Calculated properties

monoclinic In4Au2La3 in C2/m was studied in r²SCAN, where its cell volume per atom equals 26.9 Å3/atom. monoclinic Al12Mg16Sb in Cm was studied in r²SCAN, where its cell volume per atom equals 19.9 Å3/atom.